Computed values

| Compound | Space group | Method | Total magnetic moment per atom [μB/atom] |
|---|---|---|---|
| Rb3CrBr6 | I4/mmm | AM05 | 0.30 |